Calculated properties

We ran binary-encounter-Bethe (BEB) theory on G0W0 levels//ωB97X-D3(BJ) on gaseous SiH3(vinyl) (name: vinylsilane) (remark: this method missed its lab check) and found that its peak total electron-impact ionization cross section is 9.68 Å².
When gaseous TiCl4(NH3) (name: amminetetrachlorotitanium) is calculated with binary-encounter-Bethe (BEB) theory on G0W0 levels//ωB97X-D3(BJ) (remark: not checked against measurements), the peak total electron-impact ionization cross section is 20.6 Å² and the electron energy at the peak of the ionization cross section is 70 eV.
We ran binary-encounter-Bethe (BEB) theory on G0W0 levels//ωB97X-D3(BJ) on gaseous ZrCl3(hmds) (name: (bis(trimethylsilyl)amido)trichlorozirconium) (remark: not checked against measurements) and found that its peak total electron-impact ionization cross section is 42.2 Å² and its electron energy at the peak of the ionization cross section is 70 eV.
We ran binary-encounter-Bethe (BEB) theory on Hartree-Fock orbitals with an ωB97M-V threshold on gaseous AlH2(OiPr) (name: dihydrido(isopropoxo)aluminium) (remark: this method missed its lab check) and found that its peak total electron-impact ionization cross section is 12.9 Å².
We ran binary-encounter-Bethe (BEB) theory on G0W0 levels//ωB97X-D3(BJ) on gaseous AlH2(SH) (name: dihydrido(sulfanyl)aluminium) (remark: this method missed its lab check) and found that its peak total electron-impact ionization cross section is 8.37 Å².
When gaseous SnH2(py) (name: dihydrido(pyridine)tin) is calculated with binary-encounter-Bethe (BEB) theory on Hartree-Fock orbitals with an ωB97M-V threshold (remark: this method missed its lab check), the peak total electron-impact ionization cross section is 17.2 Å².
We ran binary-encounter-Bethe (BEB) theory on Hartree-Fock orbitals with an ωB97M-V threshold on gaseous TaCl4(NiPr2) (name: tetrachloro(diisopropylamido)tantalum) (remark: not checked against measurements) and found that its peak total electron-impact ionization cross section is 32.4 Å² and its electron energy at the peak of the ionization cross section is 76 eV.
We ran binary-encounter-Bethe (BEB) theory on G0W0 levels//ωB97X-D3(BJ) on gaseous Mo(PF3)3 (name: tris(trifluorophosphine)molybdenum) (remark: not checked against measurements) and found that its peak total electron-impact ionization cross section is 24.3 Å² and its electron energy at the peak of the ionization cross section is 98 eV.
When gaseous H2O (name: water) is calculated with binary-encounter-Bethe (BEB) theory on G0W0 levels//ωB97X-D3(BJ) (remark: this method missed its lab check), the peak total electron-impact ionization cross section is 2.49 Å².
When gaseous Mo(Me-amd) (name: (N,N'-dimethylacetamidinato)molybdenum) is calculated with binary-encounter-Bethe (BEB) theory on G0W0 levels//ωB97X-D3(BJ) (remark: not checked against measurements), the peak total electron-impact ionization cross section is 23.7 Å² and the electron energy at the peak of the ionization cross section is 68 eV.
We ran binary-encounter-Bethe (BEB) theory on G0W0 levels//ωB97X-D3(BJ) on gaseous GaCl3(OH2) (name: aquatrichlorogallium) (remark: this method missed its lab check) and found that its peak total electron-impact ionization cross section is 14.9 Å².
When gaseous GeHF2Cl (name: chlorodifluorogermane) is calculated with binary-encounter-Bethe (BEB) theory on G0W0 levels//ωB97X-D3(BJ) (remark: this method missed its lab check), the peak total electron-impact ionization cross section is 8.36 Å².